[ωB97M-V without VV10//ωB97X-D3(BJ)] gaseous RhCp(C2H4)2, name: (cyclopentadienyl)bis(ethylene)rhodium: dipole moment = 0.70 D
[ωB97M-V without VV10//ωB97X-D3(BJ)] gaseous VCl3(SH), name: trichloro(sulfanyl)vanadium: dipole moment = 1.41 D
[scalar-relativistic r2SCAN] two-atom system of uncharged He and Pt in free space, lowest electronic state found, positive if the Pt end is positive: dipole moment (0.8 Å apart) = 1.17 D, dipole moment (0.9 Å apart) = 1.04 D, dipole moment (1 Å apart) = 0.92 D, dipole moment (1.1 Å apart) = 0.80 D, dipole moment (1.2 Å apart) = 0.69 D, dipole moment (1.3 Å apart) = 0.58 D
[PBE0-D3(BJ)] gaseous S(NEtMe)2: dipole moment = 2.21 D, HOMO energy = -6.21 eV, computed HOMO-LUMO gap = 5.97 eV, zero-point energy = 585.4 kJ/mol, standard entropy at 298 K = 453 J/(mol K), harmonic wavenumber of the strongest infrared band = 2991 cm-1
[ωB97X-D3(BJ)] gaseous MoH2Cl4: dipole moment = 0.38 D
[scalar-relativistic r2SCAN] two-atom system of uncharged B and Ir in free space, lowest electronic state found, positive if the Ir end is positive: dipole moment (1.1 Å apart) = 1.74 D, dipole moment (1.2 Å apart) = 2.07 D, dipole moment (1.3 Å apart) = 2.28 D, dipole moment (1.4 Å apart) = 2.43 D, dipole moment (1.5 Å apart) = 1.51 D
[scalar-relativistic r2SCAN] two-atom system of uncharged Fe and Tc in free space, lowest electronic state found, positive if the Tc end is positive: dipole moment (1.2 Å apart) = 0.43 D, dipole moment (1.3 Å apart) = 0.47 D, dipole moment (1.4 Å apart) = 0.66 D, dipole moment (1.5 Å apart) = 0.73 D, dipole moment (1.6 Å apart) = 1.02 D, dipole moment (1.8 Å apart) = 1.10 D
[rev-vdW-DF2] gaseous Zr2(thd)2(OiPr)6, from the crystal with space group P-1, 1 formula unit per primitive cell, an ordered model of a disordered crystal: dipole moment = 0.09 D, lowest harmonic wavenumber = 7 cm-1, mean Zr-O bond length = 2.109 Å, mean bridged Zr-Zr distance = 3.507 Å
[ωB97X-D3(BJ)] gaseous Si(OCH3)2(CH2CH2CH3)(OB(OSiH3)2): dipole moment = 0.96 D
[ωB97M-V without VV10//ωB97X-D3(BJ)] gaseous ZnCl, name: zinc monochloride: dipole moment = 2.77 D
[PBE0-D3(BJ)] gaseous YCp2(SiMe3): dipole moment = 3.49 D, HOMO energy = -5.17 eV, computed HOMO-LUMO gap = 3.64 eV, zero-point energy = 729.4 kJ/mol, standard entropy at 298 K = 594 J/(mol K), harmonic wavenumber of the strongest infrared band = 799 cm-1
[ωB97M-V without VV10//ωB97X-D3(BJ)] gaseous MoS3, name: molybdenum trisulfide: dipole moment = 3.12 D
[ωB97M-V without VV10//ωB97X-D3(BJ)] gaseous SiO, name: silicon monoxide: dipole moment = 3.36 D
[PBE0-D3(BJ)] gaseous [Zn(Me-amd)2]2, Me-amd: N,N'-dimethylacetamidinato: dipole moment = 0.93 D, HOMO energy = -5.12 eV, computed HOMO-LUMO gap = 4.81 eV, zero-point energy = 1382.8 kJ/mol, standard entropy at 298 K = 918 J/(mol K), harmonic wavenumber of the strongest infrared band = 1636 cm-1
[scalar-relativistic r2SCAN] two-atom system of uncharged Na and Mn in free space, lowest electronic state found, positive if the Mn end is positive: dipole moment (0.45 Å apart) = 2.29 D, dipole moment (0.5 Å apart) = 1.68 D, dipole moment (0.6 Å apart) = 0.59 D, dipole moment (0.7 Å apart) = -0.22 D, dipole moment (0.8 Å apart) = -1.19 D, dipole moment (0.9 Å apart) = -1.94 D
[scalar-relativistic r2SCAN] two-atom system of uncharged Cl and Hg in free space, lowest electronic state found, positive if the Hg end is positive: dipole moment (0.7 Å apart) = -1.22 D, dipole moment (0.8 Å apart) = 0.08 D, dipole moment (0.9 Å apart) = 0.40 D, dipole moment (1 Å apart) = 0.29 D, dipole moment (1.1 Å apart) = 0.10 D, dipole moment (1.2 Å apart) = -0.09 D